| Formula | Space group | Case | Functional | Workfunction [eV] |
|---|---|---|---|---|
| MgCuAl2 | Cmcm | (130) surface | DFT (r2SCAN) | 4.08 |